Calculated properties

An O atom (bonded to 1 Ga and 2 Zn; 2.91 Å from the defect) at an O vacancy holding two H (charge +2; as one H on metal and a hydroxyl; the missing O was bonded to 2 Ga and 1 Zn; nearest metals Ga at 1.8 Å, Zn at 1.9 Å, Ga at 2.0 Å, Ga at 3.2 Å and Ga at 3.4 Å) in amorphous In-Ga-Zn oxide (In:Ga:Zn = 1:1:4) was studied in LAK on r2SCAN geometries (remark: such values missed their lab check; a learned potential made the glass; the sign means little, as η is near 1), where its ¹⁷O quadrupole coupling constant (C_Q) equals -3.99 MHz.
Within harmonic transition-state theory on rev-vdW-DF2, SiF(ads) + H(ads) → HF(ads) + Si(ads) on Si-terminated TaSi2(10-12) (remark: this method missed its lab check on barriers) is found to have a log10 of the forward rate constant in s⁻¹ at 200 °C, per site at unit coverages of -9.3, a log10 of the forward rate constant in s⁻¹ at 300 °C, per site at unit coverages of -5.4, a log10 of the forward rate constant in s⁻¹ at 400 °C, per site at unit coverages of -2.6 and a log10 of the reverse reaction rate per site in s⁻¹ at unit coverages and 300 °C of 7.1.
Within DFT (r2SCAN), C at the Σ9 (221)[1-10] symmetric tilt grain boundary in fcc Ir (one solute atom per 0.89 nm²) (remark: this method missed its lab check) is found to have an impurity segregation energy at the preferred site with respect to an interstitial position in bulk Ir (negative = exothermic) of -1.74 eV.
The point defect V(Si) in sinoite (disilicon dinitride oxide) (charge -1, spin 1/2, about C1 symmetry, nucleus: Si with 2 O at 1.66 to 1.81 Å and 3 N at 1.81 to 2.01 Å, part of the defect, 3.55 Å from the atom with the most spin) was studied in PBEsol on HSE06 geometries (remark: this charge is never the stable one; the isotropic part lacks core polarization), where its isotropic hyperfine constant a(²⁹Si) equals 2.43 MHz and its ²⁹Si anisotropic hyperfine parameter b (with A∥ = a + 2b) equals -0.23 MHz.
Within r2SCAN+rVV10, the reaction N-H* + ZrCp(NMe2)3 → N-Zr(C5H5)(NMe2)2* + HNMe2 (first ligand exchange) on NH2/NH-terminated β-Si3N4(0001) (6.0 NH2 nm⁻², 6.0 NH nm⁻²) (surface cell area 1.50 nm²) is found to have a d(H–N) at the TS (bond formed) of 1.27 angstrom, a d(Zr–N) at the TS (bond formed) of 2.55 angstrom, a TS bond length of the N–H bond that is cleaved of 1.34 angstrom, a TS bond length of the Zr–N bond that is cleaved of 2.29 angstrom and a lower bound on the magnitude of the imaginary frequency at the transition state of 1167 cm-1.
Within r2SCAN on r2SCAN+rVV10 geometries, a freestanding anatase (I41/amd) TiO2 (001) slab with 6 cation layers (2×2 slab, coverage of 3 HCl per 57 Å² on each face) (remark: not checked against measurements; sensitive to the arrangement of H) is found to have an absolute difference in E_vac between the top and bottom surfaces of 0.04 eV.
Within HSE06//r2SCAN+rVV10, the removal of one surface atom as SiH(g) on originally adsorbate-free Si(111) in the (2×2) adatom/rest-atom reconstruction, with 3.9 H nm⁻² added by adsorption (surface unit cell of 1.53 nm²) (remark: not checked against measurements; an upper bound) is found to have a lowest removal energy found among the sites, with any ligands supplied by the surface of 4.72 eV.
Within HSE06 (relaxed in HSE06), N_O in amorphous In-Zn oxide (In:Zn = 1:1) (where the removed O had bonds to Zn (1.96 and 2.22 Å) and In (2.09 and 2.14 Å)) (remark: a learned potential made the glass; not checked against measurements, and a related check on crystals missed; one site in one model) is found to have a reaction energy Er for occupying the vacant O site from ½N2 (charge state going from 0 to -1, electron chemical potential at the CBM, negative if downhill) of 1.12 eV and a reaction energy Er for occupying the vacant O site from ½N2 (charge state going from +2 to -1, electron chemical potential at the CBM, negative if downhill) of 1.79 eV.
Within B2GP-PLYP-D3(BJ)//ωB97X-D3(BJ), gaseous TaCl4(OEt) (name: tetrachloro(ethoxo)tantalum) (remark: not checked against measurements) is found to have an IE_v of 10.79 eV, an adiabatic ionisation energy of 9.65 eV, an EA (vertical) of 1.68 eV, an electron affinity (adiabatic) of 1.97 eV and an anion VDE of 2.26 eV.
Si on Ni's site paired with one Ni vacancy in Ni2Si (space group Pnma) was studied in RPBE + transition-state theory with r2SCAN vibrations (remark: the same calculation in r2SCAN missed its lab check on diffusion in compounds), where its base-10 logarithm of the a-axis defect diffusivity in cm²/s at 300 °C equals -12.7.
Within RPBE//rev-vdW-DF2, CH2CH2I adsorbed on the Pt(111) surface (remark: the same calculation in rev-vdW-DF2 missed its lab check) is found to have a formation energy relative to CH4(g), HI(g) and H2(g) of 1.91 eV.
Interstitial Cu in beta-Ga2O3 (space group C2/m) (with the pure elements as reservoirs) was studied in hybrid DFT (HSE06) (remark: a lower state may be missing; not checked against measurements), where its ΔHf (EF = E_VBM + Eg/2) equals 1.65 eV, its q minimizing the formation energy E_f(q) at EF = Eg/2 above the VBM equals 1 e, its formation energy E_f of the defect with charge +3 for a Fermi level at the top of the valence band equals -2.05 eV, its formation energy E_f of the defect with charge +2 for a Fermi level at the top of the valence band equals -1.86 eV and its formation energy E_f of the defect with charge +1 for a Fermi level at the top of the valence band equals -0.46 eV.